First-principles data

At the rev-vdW-DF2 level, the band of the antisymmetric deformation of CH3 bonded to O (4 modes per cell) at the reacting site after the step O-Hf(OMe)3* + H2S → O-Hf(OMe)2(SH)* + MeOH (earlier: Hf(OMe)4 monomer binds at O-H and loses OMe as MeOH) on α-cristobalite SiO₂(101) surface with 4.9 single silanol groups per nm² (1.6 nm² supercell) (remark: such values missed their lab check in r2SCAN+rVV10; the product may have lower forms) shows a harmonic wavenumber (intensity-weighted mean) of 1440 cm-1.